DFT results

[r2SCAN+rVV10] CaAt2 in P-3m1: VB1–VB2 splitting = 0.07 eV
[r2SCAN] ordered K1.5Na0.5HfS3 in C2/m: VB1–VB2 splitting = 0.00 eV
[r2SCAN] Bi2ZnO6 in P-31m: VB1–VB2 splitting = 0.02 eV
[r2SCAN] Y3GeO5(OH)3 in P21/m: VB1–VB2 splitting = 0.02 eV
[r2SCAN] ZrZnPN in R-3m: VB1–VB2 splitting = 0.00 eV
[r2SCAN+rVV10] C13H16N2O5 in P-1: VB1–VB2 splitting = 0.05 eV
[r2SCAN] BiCuSCl2 in Cmcm: VB1–VB2 splitting = 0.24 eV
[r2SCAN] AgPbInF6 in P42nm: VB1–VB2 splitting = 0.00 eV